Formula & Symmetry & Theory & Result \\
\hline
O$_{4}$Rb$_{2}$Sr & I$\bar{4}$2d & r2SCAN meta-GGA & density 4.03 g/cm³; energy above competing phases 1 meV/atom; cohesive energy 3.66 eV/atom \\
NaMgCd3P3 & R3m & HSE06 hybrid DFT & calculated band gap 1.0 eV \\
AlNbOs$_{2}$ & Fm$\bar{3}$m & r2SCAN meta-GGA & volume 15 Å³/atom \\
F$_{3}$H$_{4}$NS & C2/m & r2SCAN+D4 & volume 13 Å³/atom \\